First-principles data

We ran DFT (LDA) on cubic Ag₃BiSe₄ (No. 215) and found that its formation energy is 0.1 eV/atom.

We ran DFT-r2SCAN on Sr4Zr3PbO12 (Im-3m) and found that its formation energy is -3.1 eV/atom.

We ran optB86b-vdW on hexagonal Mg₃Y₃IrSi₂ (No. 189) and found that its formation energy is -0.7 eV/atom.

We ran DFT-HSE06 on orthorhombic Zn₃Si (No. 65) (remark: doubtful: it includes the strain energy of another functional's geometry) and found that its formation energy is 0.2 eV/atom.

When monoclinic Zn₃AsCl₃ (No. 6) is calculated with DFT-r2SCAN, the formation energy is -1.0 eV/atom.

We ran SevenNet-0 (machine-learned potential) on YCuOTe (P4/nmm) and found that its formation energy is -1.9 eV/atom.

When MgGeP2 (I-42d) is calculated with vdW-DF-C09 (remark: doubtful: it includes the strain energy of another functional's geometry), the formation energy is -0.3 eV/atom.

We ran r2SCAN+rVV10 on triclinic SnPbCl₂I₂ (No. 2) and found that its formation energy is -1.1 eV/atom.

We ran DFT-HSE06 on monoclinic MgCd₂ZnSSe₃ (No. 6) and found that its formation energy is -0.9 eV/atom.

When CsAgCdO2 (C2/m) is calculated with DFT-HSE06 (remark: doubtful: it includes the strain energy of another functional's geometry), the formation energy is -0.7 eV/atom.

When orthorhombic In₃AsN₂ (No. 36) is calculated with PBEsol+D3(BJ) (remark: doubtful: it includes the strain energy of another functional's geometry), the formation energy is -0.1 eV/atom.

When tetragonal KCd₂InSe₄ (No. 121) is calculated with MACE-MPA-0 (machine-learned potential), the formation energy is -0.7 eV/atom.

We ran DFT-PBEsol on MnNiP4 (P2/m) and found that its formation energy is -0.6 eV/atom.

When orthorhombic La₂RuPtSi₆ (No. 38) is calculated with DFT (LDA), the formation energy is -0.9 eV/atom.

When tetragonal Cs₃RbN₆I₂ (No. 75) is calculated with DFT-r2SCAN, the formation energy is -0.8 eV/atom.

When Ge2BiInSe5 (Cm) is calculated with DFT-r2SCAN, the formation energy is -0.3 eV/atom.

We ran optB88-vdW on monoclinic HgZnSSe (No. 8) (remark: doubtful: it includes the strain energy of another functional's geometry) and found that its formation energy is -0.4 eV/atom.

We ran optB88-vdW on hexagonal VCrIr₃Fe₃ (No. 187) (remark: doubtful: it includes the strain energy of another functional's geometry) and found that its formation energy is -0.2 eV/atom.

We ran DFT (LDA) on hexagonal NbNi₆Al (No. 187) and found that its formation energy is -0.4 eV/atom.

We ran LAK on orthorhombic SnPtSe₄ (No. 74) (remark: doubtful: it includes the strain energy of another functional's geometry) and found that its formation energy is -0.4 eV/atom.

When orthorhombic AuInSn (No. 31) is calculated with MACE-MPA-0 (machine-learned potential), the formation energy is -0.1 eV/atom.

When tetragonal Mg₃TiIr₄ (No. 123) is calculated with DFT-PBEsol, the formation energy is -0.5 eV/atom.

We ran DFT-HSE06 on LiAgGa2Se4 (I-4) and found that its formation energy is -0.8 eV/atom.

When tetragonal Ta₂CuAl (No. 139) is calculated with PET-OMAD-S (machine-learned potential), the formation energy is -0.1 eV/atom.